Computed values

1. hafnium zirconium oxide (Hf3ZrO8) (P4/mmm, tetragonal): GGA-PBE (remark: doubtful) hole mass (harmonic mean over directions) 0.725 m_e
2. Sn3SiO8 (C2/m, monoclinic): r²SCAN hole mass (harmonic mean over directions) 1.502 m_e
3. GaS (gallium(II) sulfide), ultrathin sheet: RPBE hole mass (harmonic mean over directions) 3.132 m_e
4. tungsten molybdenum sulfide (WMoS4) (R3m, rhombohedral), -1.2% biaxial strain in the (0001) plane: GFN1-xTB (tight binding) (remark: doubtful: it relaxed to a cell whose proportions differ from the given one's by over 8%) hole mass (harmonic mean over directions) 0.724 m_e, energy relative to the unstrained cell 3.501 meV/atom, mean in-plane stress, positive in tension -2.747 GPa
5. ScAlO3 (scandium aluminate) (R3c, rhombohedral), +2% uniaxial strain along [1-100], other dimensions held: GGA-PBEsol hole mass (harmonic mean over directions) 1.032 m_e, energy relative to the unstrained cell 4.487 meV/atom, uniaxial stress, positive in tension 7.289 GPa
6. AlGaBN3 (P3m1, trigonal): LAK hole mass (harmonic mean over directions) 0.596 m_e
7. ScGaP2O8 (P-4), -2% biaxial strain in the (001) plane: GGA-PBEsol (remark: doubtful) hole mass (harmonic mean over directions) 5.785 m_e
8. SrFCl (P4/nmm, tetragonal), on the lattice of BaFCl: optB88-vdW (remark: doubtful) hole mass (harmonic mean over directions) 2.504 m_e